Calculated properties

Calculations on interstitial Pt in Ga3AlP4 (space group P-43m) (an ordered alloy) with DD-RSH-CAM yield a distance from the Pt atom to its nearest neighbour, P (charge +2) of 2.16 Å, a distance from the Pt atom to its nearest neighbour, P (charge +1) of 2.24 Å and a distance from the Pt atom to its nearest neighbour, P (charge 0) of 2.34 Å.